rhombohedral lanthanum tungsten nitride [R3c] was studied in r2SCAN, where its shear modulus equals 57 GPa and its Young's modulus equals 155 GPa.
Within r2SCAN+rVV10, K3BaNb4O12 [Im-3m] is found to have a volume of 12.9 Å³/atom.
Within derived from AMSET without the carriers' screening of phonons (r2SCAN's bands fitted to HSE06's, with spin-orbit coupling), and from the phonons' Boltzmann equation (r2SCAN+rVV10), hexagonal ordered In<sub>0.25</sub>Ga<sub>0.75</sub>Te [P6<sub>3</sub>mc] is found to have a peak figure of merit with electrons at 600 K for the lattice scaled from 300 K of 0.297.
orthorhombic BaLaSmCuO<sub>5</sub> [Cmmm] (temperature: 300) was studied in PBEsol (remark: without scattering by spins), where its lattice thermal conductivity in its best direction at 300 K by the Boltzmann equation in PBEsol equals 3.13 W/(m K), its mean lattice thermal conductivity with one isotope of each element at 300 K by the Boltzmann equation in PBEsol equals 2.82 W/(m K), its lattice thermal conductivity along a at 300 K by the Boltzmann equation in PBEsol equals 2.75 W/(m K), its lattice thermal conductivity along b at 300 K by the Boltzmann equation in PBEsol equals 2.55 W/(m K) and its lattice thermal conductivity along c at 300 K by the Boltzmann equation in PBEsol equals 3.13 W/(m K).